Simulation summary

crystal	space group	case	theory	remark	result
orthorhombic PtNi$_6$AgAl$_8$ intermetallic	Cmmm	neutral antisite silver on the nickel sublattice (AgNi) (site 3 of 3), supercell of 32 atoms	AM05	-	density of states within about 0.4 eV of the Fermi level 0.345 states/eV per atom
trigonal Sc$_3$RuCoGa$_4$ intermetallic	P3	-	BEEF-vdW	-	density of states within about 0.4 eV of the Fermi level 0.571 states/eV per atom
hexagonal BaIr intermetallic	P6$_3$/mmc	neutral carbon interstitial (C$_{i}$), supercell of 32 atoms	hybrid DFT (HSE06)	doubtful	density of states within about 0.4 eV of the Fermi level 0.383 states/eV per atom
rhombohedral BaLaTe$_2$ (barium lanthanum telluride)	R$\bar{3}$m	tellurium-site selenium (SeTe), site fraction 1/14	hybrid DFT (HSE06)	doubtful	density of states within about 0.4 eV of the Fermi level 0.383 states/eV per atom
tetragonal Ti$_3$Ir$_4$In intermetallic	P4/mmm	indium-site cadmium (CdIn), site fraction 1/4	HSEsol	-	density of states within about 0.4 eV of the Fermi level 0.376 states/eV per atom
Hf4MoPd3	P4/mmm	neutral Hf vacancy (8-fold site), 32-atom cell	r2SCAN+SOC	-	density of states within about 0.4 eV of the Fermi level 0.751 states/eV per atom
rhombohedral WSn$_3$S$_4$Se$_4$	R3m	neutral sulfur vacancy (VS) (next to 3 Sn), supercell of 48 atoms	rev-vdW-DF2	-	density of states within about 0.4 eV of the Fermi level 0.305 states/eV per atom
tetragonal Sc$_2$Cu$_2$Bi intermetallic	P4/mbm	neutral bismuth vacancy (VBi), supercell of 30 atoms	r2SCAN+rVV10	-	density of states within about 0.4 eV of the Fermi level 0.570 states/eV per atom
hexagonal TiPdSi (titanium palladium silicide)	P$\bar{6}$2m	titanium-site manganese (MnTi), site fraction 1/9	DFT-PBEsol	-	density of states within about 0.4 eV of the Fermi level 0.651 states/eV per atom; spin polarisation near the Fermi level 3.81 %; net spin moment of the cell 2.641 μB; largest spin moment on one atom 3.133 μB
tetragonal Sr$_2$Pt$_3$Ga$_4$Sn intermetallic	P$\bar{4}$m2	strontium-site potassium (KSr), site fraction 1/8	HSE12s	-	density of states within about 0.4 eV of the Fermi level 0.396 states/eV per atom
hexagonal Hf$_3$Pd$_2$CuZn$_3$ intermetallic	P$\bar{6}$2m	zinc-site indium (InZn), 11.1% In doping	DFT-PBEsol	-	density of states within about 0.4 eV of the Fermi level 0.578 states/eV per atom
Mn2Ni3Si	P63/mmc	Al substituting for Si, 1 in 6	DFT (r2SCAN)	-	density of states within about 0.4 eV of the Fermi level 0.473 states/eV per atom; spin polarisation near the Fermi level -12.56 %; net spin moment of the cell 52.92 μB; largest spin moment on one atom 3.958 μB
tetragonal TiNb$_3$C$_2$N$_2$	I4/mmm	neutral niobium vacancy (VNb) (next to 4 C and 2 N), supercell of 32 atoms	rev-vdW-DF2	-	density of states within about 0.4 eV of the Fermi level 0.343 states/eV per atom
monoclinic Ag$_4$CuAl$_3$ intermetallic	P2/m	neutral silver vacancy (VAg) (next to 4 Ag, 4 Al and 4 Cu), supercell of 32 atoms	HISS	-	density of states within about 0.4 eV of the Fermi level 0.215 states/eV per atom
tetragonal BaSrGa$_2$Al$_2$ intermetallic	P4mm	-	r2SCAN+SOC	-	density of states within about 0.4 eV of the Fermi level 0.268 states/eV per atom
SrCaPtAl	R3m	Au substituting for Pt, 7.69% Au	hybrid DFT (HSE06)	-	density of states within about 0.4 eV of the Fermi level 0.645 states/eV per atom
α-YC$_2$	-	carbon-site sulfur (SC), 6.25% S doping	DFT (r2SCAN)	-	density of states within about 0.4 eV of the Fermi level 0.236 states/eV per atom
orthorhombic LaPd$_2$Ge (lanthanum palladium germanide)	Pnma	-	GAM	-	density of states within about 0.4 eV of the Fermi level 0.506 states/eV per atom
tetragonal MoFeIr$_6$ intermetallic	P4/mmm	molybdenum-site niobium (NbMo), site fraction 1/4	DFT (LDA)	not the ground state	density of states within about 0.4 eV of the Fermi level 0.909 states/eV per atom; spin polarisation near the Fermi level -0.68 %; net spin moment of the cell 12.28 μB; largest spin moment on one atom 2.572 μB
tetragonal RuPtNi$_2$Al$_4$ intermetallic	P4/mmm	-	DFT (r2SCAN)	-	density of states within about 0.4 eV of the Fermi level 0.366 states/eV per atom
cubic MgGa$_3$ intermetallic	Pm$\bar{3}$m	neutral gallium vacancy (VGa), supercell of 32 atoms	DFT-PBEsol	doubtful	density of states within about 0.4 eV of the Fermi level 0.404 states/eV per atom
tetragonal MgTa$_2$Pd$_9$ intermetallic	P4/mmm	neutral antisite tantalum on the palladium sublattice (TaPd) (site 3 of 4), supercell of 24 atoms	MS-PBEl	-	density of states within about 0.4 eV of the Fermi level 0.383 states/eV per atom
rhombohedral Ti$_3$AlC (titanium aluminum carbide)	R$\bar{3}$m	carbon-site sulfur (SC), site fraction 1/7	HSE12s	-	density of states within about 0.4 eV of the Fermi level 0.575 states/eV per atom
trigonal RhSn intermetallic	P$\bar{3}$m1	rhodium-site copper (CuRh), site fraction 1/18	DFT (LDA)	-	density of states within about 0.4 eV of the Fermi level 0.418 states/eV per atom
Ta3CrAl2C2	P3m1	-	hybrid DFT (HSE06)	-	density of states within about 0.4 eV of the Fermi level 0.277 states/eV per atom
Sr2In2Al	C2/m	neutral H interstitial, 30-atom cell	r2SCAN+SOC	-	density of states within about 0.4 eV of the Fermi level 0.451 states/eV per atom
hexagonal BaIr$_2$Ga$_9$ intermetallic	P6/mmm	neutral antisite barium on the iridium sublattice (BaIr), supercell of 24 atoms	MS-B86bl	-	density of states within about 0.4 eV of the Fermi level 0.387 states/eV per atom
cubic Sc$_2$Ir$_2$O$_7$ (scandium iridium oxide)	Fd$\bar{3}$m	-	HSEsol	-	density of states within about 0.4 eV of the Fermi level 0.370 states/eV per atom
orthorhombic Ba$_2$MgAl$_3$Ge$_4$ (barium magnesium aluminum germanide)	C222	aluminum-site cadmium (CdAl) (5-fold site), site fraction 1/9	HISS	-	density of states within about 0.4 eV of the Fermi level 0.215 states/eV per atom
tetragonal Sr$_2$Pt$_4$Zn$_3$Ga intermetallic	P$\bar{4}$m2	neutral platinum vacancy (VPt) (site 1 of 3), supercell of 30 atoms	DFT (r2SCAN)	-	density of states within about 0.4 eV of the Fermi level 0.348 states/eV per atom
cubic MgRh$_2$ intermetallic	Fd$\bar{3}$m	-	DFT-PBEsol	-	density of states within about 0.4 eV of the Fermi level 1.047 states/eV per atom
Ru2RhCo5	P3m1	Ni substituting for Co (next to 12 Co), 20% Ni	DFT (LDA)	doubtful	density of states within about 0.4 eV of the Fermi level 1.284 states/eV per atom; spin polarisation near the Fermi level -14.77 %; net spin moment of the cell 4.688 μB; largest spin moment on one atom 1.690 μB